DFT results

## a 7-layer stack of WS2 in AbA BcB CaC AbA BcB CaC AbA stacking, sites lettered from the bottom, anions in capitals
rev-vdW-DF2 with spin-orbit coupling results
remark: not checked against measurements
layer-resolved VBM weight (layer 6, numbered bottom to top): 44 %
layer-resolved VBM weight (layer 7, numbered bottom to top): 16 %
conduction band edge at a fraction 0.53 of the path from Γ to K with respect to the vacuum level above the slab: -4.666 eV
contribution of layer 1 from the bottom to the conduction band minimum: 32 %
contribution of layer 2 from the bottom to the conduction band minimum: 38 %
contribution of layer 3 from the bottom to the conduction band minimum: 21 %

## few-layer MoS₂ (7 layers, AbA BcB CaC AbA BcB CaC AbA stacking order), sites labeled bottom to top, uppercase for anions and lowercase for cations
r²SCAN+rVV10 results
remark: not checked against measurements
layer-resolved VBM weight (layer 6, numbered bottom to top): 42 %
layer-resolved VBM weight (layer 7, numbered bottom to top): 15 %
EC(K) − E_vac,top: -4.719 eV
contribution of layer 1 from the bottom to the conduction band minimum: 100 %
contribution of layer 2 from the bottom to the conduction band minimum: 0.00 %
contribution of layer 3 from the bottom to the conduction band minimum: 0.00 %

## 6-layer stack of BN in Ab Bc Ca Ab Bc Ca stacking, sites labeled bottom to top, uppercase for anions and lowercase for cations
rev-vdW-DF2 with spin-orbit coupling results
remark: not checked against measurements
layer-resolved VBM weight (layer 6, numbered bottom to top): 0.00 %
vacuum-aligned CBM at M (top-side vacuum reference): -1.607 eV
contribution of layer 1 from the bottom to the conduction band minimum: 0.00 %
contribution of layer 2 from the bottom to the conduction band minimum: 1 %
contribution of layer 3 from the bottom to the conduction band minimum: 7 %
contribution of layer 4 from the bottom to the conduction band minimum: 21 %

## 8-layer 3R-WSe₂ (AbA BcB CaC AbA BcB CaC AbA BcB), sites labeled bottom to top, uppercase for anions and lowercase for cations
r²SCAN+rVV10 results
remark: not checked against measurements
layer-resolved VBM weight (layer 6, numbered bottom to top): 30 %
layer-resolved VBM weight (layer 7, numbered bottom to top): 43 %
layer-resolved VBM weight (layer 8, numbered bottom to top): 15 %
conduction band edge at a fraction 0.56 of the path from Γ to K with respect to the vacuum level above the slab: -4.073 eV
contribution of layer 1 from the bottom to the conduction band minimum: 23 %
contribution of layer 2 from the bottom to the conduction band minimum: 37 %